{"compound": "Si(100)-(2×1), with one H on each dimer atom", "system": "surface Si atom (bonded to 3 Si, and to O of the adsorbate; 2.6 Å below the adsorbate-free surface's top heavy atom; one of 3 alike) beside reacted RuO4 (split into O2Ru (on Si) and 2 × O (on Si)), coverage 0.85 per nm²", "method": "r²SCAN+rVV10", "remark": "other products may be lower", "minimum Si–Si bond length [angstrom]": 2.28, "d_max(Si–Si) [angstrom]": 2.35, "distance from surface Si to the bonded O atom of the adsorbate [angstrom]": 1.72}